Computed values

r2SCAN predicts that a P_Si-Va_Si pair in low quartz (silica) (spin-polarized, total moment 2 μB at charge state +1 and 1 μB at charge state 0) (remark: from an extrapolated curve; such values missed their lab check) has a relaxation energy (charge +1, from the geometry of charge 0) of 1.93 eV and a relaxation energy (charge 0, from the geometry of charge +1) of 4.26 eV.
HSE06 predicts that As on Al's site in wurtzite AlN in P63mc (net spin 0 μB at charge +2 and 1 μB at charge +1) (remark: one charge is never the lowest (negative U); such values missed their lab check) has a relaxation energy (charge +2, from the geometry of charge +1) of 1.53 eV, a Huang Rhys factor (charge +2, from the geometry of charge +1) of 19, an effective phonon energy (charge +2, along the +2/+1 configuration coordinate) of 79 meV, a relaxation energy (charge +1, from the geometry of charge +2) of 1.26 eV, a Huang Rhys factor (charge +1, from the geometry of charge +2) of 19 and an effective phonon energy (charge +1, along the +2/+1 configuration coordinate) of 60 meV.
DD-r2SCAN gives a Ga_Al-Va_O pair in corundum (aluminum oxide) (spin-polarized, total moment 1 μB at charge state +1 and 0 μB at charge state 0) (remark: one charge is never the lowest (negative U); such values missed their lab check) a relaxation energy (charge +1, from the geometry of charge 0) of 1.92 eV, a Huang Rhys factor (charge +1, from the geometry of charge 0) of 54, an effective phonon energy (charge +1, along the +1/0 configuration coordinate) of 30 meV, a relaxation energy (charge 0, from the geometry of charge +1) of 1.92 eV, a Huang Rhys factor (charge 0, from the geometry of charge +1) of 56 and an effective phonon energy (charge 0, along the +1/0 configuration coordinate) of 29 meV.
HSE06 predicts that Tc on Zr's site in monoclinic ZrO2 in P21/c (net spin 0 μB at charge +3 and 1 μB at charge +2) (remark: such values missed their lab check) has a relaxation energy (charge +3, from the geometry of charge +2) of 0.84 eV, a Huang Rhys factor (charge +3, from the geometry of charge +2) of 18, an effective phonon energy (charge +3, along the +3/+2 configuration coordinate) of 37 meV, a relaxation energy (charge +2, from the geometry of charge +3) of 0.94 eV, a Huang Rhys factor (charge +2, from the geometry of charge +3) of 21 and an effective phonon energy (charge +2, along the +3/+2 configuration coordinate) of 37 meV.
r2SCAN predicts that an O_C-H_i pair in 4H-silicon carbide (k-type C site, M = 1 μB (q = 0), M = 0 μB (q = -1), metastable structure at q = 0) (remark: one charge would lose its carrier to a band; such values missed their lab check) has a relaxation energy (charge 0, from the geometry of charge -1) of 1.46 eV.
r2SCAN gives a N_O-Va_O pair in monoclinic hafnia (O sites with 4 Hf ligands, mean bond length 2.20 Å, and 3 Hf ligands, mean bond length 2.08 Å, net spin moment 0 μB when the charge is +1 and 1 μB when it is 0) (remark: such values missed their lab check) a relaxation energy (charge +1, from the geometry of charge 0) of 1.13 eV, a Huang Rhys factor (charge +1, from the geometry of charge 0) of 38, an effective phonon energy (charge +1, along the +1/0 configuration coordinate) of 25 meV, a relaxation energy (charge 0, from the geometry of charge +1) of 1.08 eV, a Huang Rhys factor (charge 0, from the geometry of charge +1) of 36 and an effective phonon energy (charge 0, along the +1/0 configuration coordinate) of 25 meV.
HISS gives interstitial Ga in zinc-blende GaP in F-43m (net spin 0 μB at charge +1 and 1 μB at charge 0) (remark: one charge is never the lowest (negative U); such values missed their lab check) a relaxation energy (charge +1, from the geometry of charge 0) of 1.06 eV.
HSE06 gives a S_Si-O_i pair in diamond cubic silicon (spin-polarized, total moment 1 μB at charge state +1 and 0 μB at charge state 0, not the lowest-energy structure but a metastable one at charge state 0) (remark: such values missed their lab check) a relaxation energy (charge +1, from the geometry of charge 0) of 0.04 eV, a Huang Rhys factor (charge +1, from the geometry of charge 0) of 1.5, an effective phonon energy (charge +1, along the +1/0 configuration coordinate) of 25 meV, a relaxation energy (charge 0, from the geometry of charge +1) of 0.03 eV, a Huang Rhys factor (charge 0, from the geometry of charge +1) of 1.4 and an effective phonon energy (charge 0, along the +1/0 configuration coordinate) of 21 meV.
DD-r2SCAN predicts that a Fe_Ga-Sn_Ga pair in hexagonal gallium nitride (spin-polarized, total moment 5 μB at charge state +1 and 4 μB at charge state 0, not the lowest-energy structure but a metastable one at charge state 0) (remark: such values missed their lab check) has a relaxation energy (charge +1, from the geometry of charge 0) of 0.57 eV, a Huang Rhys factor (charge +1, from the geometry of charge 0) of 8.2, an effective phonon energy (charge +1, along the +1/0 configuration coordinate) of 64 meV, a relaxation energy (charge 0, from the geometry of charge +1) of 0.54 eV, a Huang Rhys factor (charge 0, from the geometry of charge +1) of 8.2 and an effective phonon energy (charge 0, along the +1/0 configuration coordinate) of 60 meV.
DD-r2SCAN gives Ni on Ti's site in anatase TiO2 in I41/amd (net spin 1 μB at charge +1 and 0 μB at charge 0) (remark: the same atoms are lower as another defect; a lower electronic state was found; from an extrapolated curve; such values missed their lab check) a relaxation energy (charge +1, from the geometry of charge 0) of 1.24 eV and a Huang Rhys factor (charge +1, from the geometry of charge 0) of 32.